Computed values

a (10$\bar{1}$0)-oriented InGaO$_{2}$ surface [R$\bar{3}$m, rhombohedral] (5.2 Å thick film) was studied in r²SCAN+D4, where its work function equals 5.61 eV.

a (001)-oriented TaSi surface [P2$_{1}$3, cubic] (5.0 Å thick film) was studied in HSE06 (remark: doubtful: it includes the strain energy of another functional's geometry), where its surface energy equals 2.35 J/m2.

Within r²SCAN+rVV10, a (001)-oriented HfTaSi surface [I4/mmm, tetragonal] (14.5 Å thick film) is found to have a theoretical band gap of 0.00 eV.

Within PBEsol, TbIr₂Si₂(1 0 0) surface [I4/mmm] (d_slab = 6.1 Å) is found to have a net moment of 1.18 μB/atom.